{"compound": "gas-phase dissociative electron attachment e⁻ + SiMe3(nPr) → SiMe2(nPr) + CH3⁻", "method": "B2GP-PLYP-D3(BJ)//ωB97X-D3(BJ)", "remark": "not checked against measurements", "reaction threshold energy from thermochemistry at 0 K [eV]": 3.92}